Simulation summary

1. gas-phase dissociation AlMe2Et⁺ → AlMeEt⁺ + CH3: ωB97M-V//ωB97X-D3(BJ) (remark: not checked against measurements) dissociation energy at 0 K 1.23 eV
2. removal of one neutral iodine atom from TiI4⁺ in vacuum to leave TiI3⁺: ωB97M-V//ωB97X-D3(BJ) (remark: not checked against measurements; includes a large, rough spin-orbit shift) dissociation energy at 0 K 1.46 eV
3. gas-phase dissociation Al(tBu)⁺ → Al + tBu⁺: ωB97M-V//ωB97X-D3(BJ) (remark: not checked against measurements) dissociation energy at 0 K 2.22 eV
4. the gas-phase dissociation MoO2ClBr⁻ → MoO2Cl⁻ + Br: ωB97M-V//ωB97X-D3(BJ) (remark: not checked against measurements; a ground state's spin is unsure) dissociation energy at 0 K 3.67 eV
5. the gas-phase dissociation TaHF2⁻ → TaF2⁻ + H: ωB97M-V//ωB97X-D3(BJ) (remark: not checked against measurements; a ground state's spin is unsure) dissociation energy at 0 K 2.57 eV
6. splitting of W(CO)(N2)⁺ in vacuum into neutral W(CO) and the N2 cation: ωB97M-V//ωB97X-D3(BJ) (remark: not checked against measurements; unsure, as CCSD(T) disagrees; a ground state's spin is unsure) dissociation energy at 0 K 10.33 eV
7. gas-phase dissociation Zr(OiPr)3⁺ → Zr(OiPr)2⁺ + OiPr: ωB97M-V//ωB97X-D3(BJ) (remark: not checked against measurements) dissociation energy at 0 K 5.16 eV
8. gas-phase dissociation Ta(NtBu)(OH)⁺ → Ta(OH)⁺ + NtBu: ωB97M-V//ωB97X-D3(BJ) (remark: not checked against measurements; a ground state's spin is unsure) dissociation energy at 0 K 6.20 eV
9. cleavage of free CoCl(CO)2⁺ into Co(CO)2 and Cl with the charge retained on the Cl fragment: ωB97M-V//ωB97X-D3(BJ) (remark: not checked against measurements; unsure, as CCSD(T) disagrees; the double hybrid and the other functionals disagree) dissociation energy at 0 K 8.49 eV
10. gas-phase dissociation InMe2(CH2tBu)⁻ → InMe(CH2tBu) + CH3⁻: ωB97M-V//ωB97X-D3(BJ) (remark: not checked against measurements) dissociation energy at 0 K 2.98 eV
11. unimolecular decomposition of gaseous Hf(NCO)⁺ to NCO⁺ and atomic hafnium: ωB97M-V//ωB97X-D3(BJ) (remark: not checked against measurements; spin-contaminated; an atom's spin-orbit lowering may be too small) dissociation energy at 0 K 10.20 eV
12. unimolecular decomposition WSF4⁻ → S + WF4⁻ in vacuum: ωB97M-V//ωB97X-D3(BJ) (remark: not checked against measurements) dissociation energy at 0 K 5.05 eV
13. the gas-phase dissociation AuF⁺ → Au⁺ + F: ωB97M-V//ωB97X-D3(BJ) (remark: not checked against measurements; includes a large, rough spin-orbit shift) dissociation energy at 0 K 1.20 eV
14. gas-phase dissociation PhOMe⁻ (in loosely held pieces) → OPh⁻ + CH3, parent molecule: anisole: ωB97M-V//ωB97X-D3(BJ) (remark: not checked against measurements; the ion is at best metastable) dissociation energy at 0 K 0.11 eV
15. unimolecular decomposition CHBr⁻ → H + CBr⁻ in vacuum: ωB97M-V//ωB97X-D3(BJ) (remark: not checked against measurements) dissociation energy at 0 K 3.42 eV
16. SO2F⁻(g) → SO2(g) + F⁻(g): ωB97M-V//ωB97X-D3(BJ) (remark: not checked against measurements) dissociation energy at 0 K 2.34 eV
17. the gas-phase dissociation TiCl(NH2)3⁺ → Ti(NH2)3⁺ + Cl: ωB97M-V//ωB97X-D3(BJ) (remark: not checked against measurements) dissociation energy at 0 K 2.18 eV
18. the gas-phase dissociation TaCl4(NEt2)⁻ → TaCl4 + NEt2⁻: ωB97M-V//ωB97X-D3(BJ) (remark: not checked against measurements) dissociation energy at 0 K 4.66 eV
19. removal of one neutral hydrogen atom from a free, rearranged OCH3⁺ ion to leave HCHO⁺, parent molecule: methoxy radical: ωB97M-V//ωB97X-D3(BJ) (remark: not checked against measurements) dissociation energy at 0 K 4.52 eV
20. CF3⁻ loss from Si(CF3)Cl⁻ to form SiCl in the gas phase: ωB97M-V//ωB97X-D3(BJ) (remark: not checked against measurements) dissociation energy at 0 K 2.86 eV
21. AlClI⁻(g) → AlI(g) + Cl⁻(g): ωB97M-V//ωB97X-D3(BJ) (remark: not checked against measurements) dissociation energy at 0 K 1.97 eV
22. OH⁻ loss from InH(OH)2⁻ to form InH(OH) in the gas phase: ωB97M-V//ωB97X-D3(BJ) (remark: not checked against measurements) dissociation energy at 0 K 2.88 eV
23. the gas-phase dissociation InH2Cl⁻ → InH2 + Cl⁻: ωB97M-V//ωB97X-D3(BJ) (remark: not checked against measurements) dissociation energy at 0 K 1.68 eV
24. dissociation of TaS⁻ into Ta and S⁻ in the gas phase: ωB97M-V//ωB97X-D3(BJ) (remark: not checked against measurements; unsure, as CCSD(T) disagrees; includes a large, rough spin-orbit shift; spin-contaminated; an atom's spin-orbit lowering may be too small) dissociation energy at 0 K 4.26 eV